{"formula": "K2TlVCl6", "sg": "P-1", "xc": "r2SCAN+U+rVV10", "volume [Å³/atom]": 29}